With DFT-r2SCAN, we obtain for F on O's site next to Zr on Hf's site in monoclinic HfO2 (P21/c) (charge +1, on the O site with 3 Hf at 2.04 to 2.14 Å) (remark: such values missed their lab check) an initial-state O 1s core-level binding-energy shift relative to the perfect crystal (single atom 2.0 Å from the defect center, lower value of the 2 inequivalent sites at that distance) of 0.31 eV, an O 1s BE shift vs. defect-free bulk in the initial-state approximation (single atom 2.0 Å from the defect centre, higher-valued of 2 environments at this distance) of 0.39 eV, an initial-state chemical shift of the oxygen 1s binding energy for one atom 2.2 Å from the centre of the defect, referenced to the perfect lattice of 0.27 eV, an initial-state chemical shift of the oxygen 1s binding energy for one atom 2.4 Å from the centre of the defect, referenced to the perfect lattice of 0.24 eV, an O 1s ΔBE (initial state, defective minus perfect crystal, 2-atom average at 3.1 Å from the defect center) of 0.26 eV and an initial-state O 1s core-level binding-energy shift relative to the perfect crystal (single atom 3.2 Å from the defect center, lower value of the 2 inequivalent sites at that distance) of 0.21 eV.